Calculated properties

NbMnIrAl (F-43m, #216), (110) surface, 10.7 Å film by PET-OMat-S (machine-learned potential) => γ_surf 2.14 J/m²
PtNiCu6 (C2/m, #12), (010) surface, 5.5 Å film by SOGGA (remark: doubtful: it includes the strain energy of another functional's geometry) => γ_surf 2.12 J/m²
MgPtIn (F-43m), (110) surface, 13.4 Å film by r²SCAN => γ_surf 1.01 J/m²
Cu3Au-type Pt3Sn, (111) surface, 4.6 Å film by r²SCAN+SOC => γ_surf 1.38 J/m²
NbV2C2 (R-3m, #166), (11-20) surface, 7.5 Å film by HSE03 (remark: doubtful: it includes the strain energy of another functional's geometry) => γ_surf 3.17 J/m²
InGa3N2As2 (P3m1, #156), (11-20) surface, 5.4 Å film by PBEsol (remark: doubtful: the cells may differ in a second way, such as a distortion that only some of them made, so their differences needn't come from the stated change) => γ_surf 0.27 J/m²
BaZnO2 (Pnma), (100) surface, 11.9 Å film by HSE06 => γ_surf 0.94 J/m²
LiTaIrAl (F-43m, #216), (110) surface, 10.8 Å film by PBEsol => γ_surf 2.50 J/m²
FrRb2TaTe4 (I-42m), (100) surface, 8.7 Å film by PBEsol => γ_surf 0.16 J/m²
Y6GaAs2 (P-62m, #189), (10-10) surface, 6.8 Å film by HSE06 (remark: doubtful: it includes the strain energy of another functional's geometry) => γ_surf 0.74 J/m²
YScSb (P4/nmm, #129), (100) surface, 10.7 Å film by r²SCAN+SOC => γ_surf 1.23 J/m²
Sc4ZrNi5 (P4/mmm, #123), (110) surface, 8.8 Å film by r²SCAN+rVV10 => γ_surf 1.59 J/m²